Simulation summary

Q: What does HISS give for the (10-10) surface plane of ScS (scandium monosulphide) (#194) (12.3 Å film)?
A: The near-Fermi-level density of states (DOS, window half-width ≈ 0.2 eV) is 0.445 states/eV per atom.

Q: What does HSE06 give for ordered Zr0.5Ti1.5Ge (#107)?
A: The near-Fermi-level density of states (DOS, window half-width ≈ 0.2 eV) is 0.750 states/eV per atom.

Q: What does LDA give for the (001) surface plane of FeCo4Ni4 (#139) (6.9 Å film)?
A: The near-Fermi-level density of states (DOS, window half-width ≈ 0.2 eV) is 1.406 states/eV per atom, the spin polarisation near the Fermi level is -73.09 % and the maximum local spin moment is 3.035 μ_B.

Q: What does PBEsol give for a (100) slab of PdCuGa (about 8 Å thick, with Ag for the outermost Cu) (remark: doubtful)?
A: The near-Fermi-level density of states (DOS, window half-width ≈ 0.2 eV) is 0.470 states/eV per atom.

Task: estimate the r²SCAN+SOC result for Au5Cu3 (#123).
Answer: near-Fermi-level density of states (DOS, window half-width ≈ 0.2 eV) 0.300 states/eV per atom

Task: estimate the r²SCAN+D3(BJ) result for a 2D sheet of VSb3Se8 (#166) (2 layers) (remark: doubtful).
Answer: near-Fermi-level density of states (DOS, window half-width ≈ 0.2 eV) 0.268 states/eV per atom and spin polarisation near the Fermi level 3.41 %

Q: What does r²SCAN+SOC give for the (10-10) surface of LaC8 (P6/mmm) (8.6 Å film)?
A: The near-Fermi-level density of states (DOS, window half-width ≈ 0.2 eV) is 0.240 states/eV per atom.

Task: estimate the r2SCAN result for Ta2V2CN3 (#156).
Answer: near-Fermi-level density of states (DOS, window half-width ≈ 0.2 eV) 0.677 states/eV per atom

Task: estimate the LDA result for the (001) surface plane of Fe2Co3Pt4 (#12) (22.5 Å film).
Answer: near-Fermi-level density of states (DOS, window half-width ≈ 0.2 eV) 1.065 states/eV per atom, spin polarisation near the Fermi level -55.42 % and maximum local spin moment 2.811 μ_B

Q: What does optB86b-vdW give for a (101) slab of PtSi (platinum monosilicide) (about 8 Å thick, with Ni for the outermost Pt)?
A: The near-Fermi-level density of states (DOS, window half-width ≈ 0.2 eV) is 0.317 states/eV per atom.

Task: estimate the HISS result for BaTeSe (#44).
Answer: near-Fermi-level density of states (DOS, window half-width ≈ 0.2 eV) 0.184 states/eV per atom

Q: What does PBEsol give for Ba2PtNi (#160)?
A: The near-Fermi-level density of states (DOS, window half-width ≈ 0.2 eV) is 0.901 states/eV per atom, the Fermi velocity averaged over the Fermi surface is 2.101 10⁵ m/s, the spin polarisation near the Fermi level is -5.11 % and the maximum local spin moment is 0.124 μ_B.

Task: estimate the SCAN+rVV10 result for the (010) surface plane of ScNiGe (#62) (6.1 Å film).
Answer: near-Fermi-level density of states (DOS, window half-width ≈ 0.2 eV) 0.571 states/eV per atom

Task: estimate the r2SCAN result for the (010) surface of LaZn2GaGe (Imm2) (6.4 Å film) (remark: doubtful).
Answer: near-Fermi-level density of states (DOS, window half-width ≈ 0.2 eV) 0.528 states/eV per atom

Task: estimate the LDA result for the (010) surface plane of La3NiSi3 (#44) (10.8 Å film).
Answer: near-Fermi-level density of states (DOS, window half-width ≈ 0.2 eV) 0.981 states/eV per atom

Task: estimate the r²SCAN+D3(BJ)-ATM+SOC result for the (100) surface plane of V5Ge (#65) (8.2 Å film).
Answer: near-Fermi-level density of states (DOS, window half-width ≈ 0.2 eV) 0.926 states/eV per atom